First-principles data

PBE predicts that SiGe (#51) (biaxially strained by -0.5% in the (001) plane) has an energy relative to the unstrained cell of 0.517 meV/atom and a mean in-plane stress, positive in tension of -0.728 GPa.

PET-OMat-S (machine-learned potential) gives Pt (#225) (shear strain of +2.4% between the [110] and [001] directions) an energy relative to the unstrained cell of 2.208 meV/atom and a shear stress of 1.839 GPa.

LDA gives ScAlN2 (#115) (biaxially strained by +1% in the (001) plane) an energy relative to the unstrained cell of 1.347 meV/atom and a mean in-plane stress, positive in tension of 1.762 GPa.

PBEsol gives wurtzite InN (#186) (+4.5% equibiaxial strain in (0001), other strain components zero) an energy relative to the unstrained cell of 54.91 meV/atom and a mean in-plane stress, positive in tension of 11.80 GPa.

CHGNet 0.3.0 (machine-learned potential) predicts that B2 LuAu (#221) (biaxially strained by +3% in the (001) plane) has an energy relative to the unstrained cell of 8.392 meV/atom and a mean in-plane stress, positive in tension of 2.050 GPa.

PET-MAD-S 1.6 (machine-learned potential) predicts that tetragonal PbTiO3 (biaxially strained by -0.8% in the (001) plane) has an energy relative to the unstrained cell of 0.586 meV/atom and a mean in-plane stress, positive in tension of -0.825 GPa.

r²SCAN+rVV10 gives PtS (#131) (biaxially strained by -4.5% in the (001) plane) an energy relative to the unstrained cell of 41.59 meV/atom and a mean in-plane stress, positive in tension of -8.121 GPa.

PBEsol gives KF (Fm-3m) (+3% biaxial strain in the (001) plane, other dimensions held) an energy relative to the unstrained cell of 6.536 meV/atom and a mean in-plane stress, positive in tension of 2.066 GPa.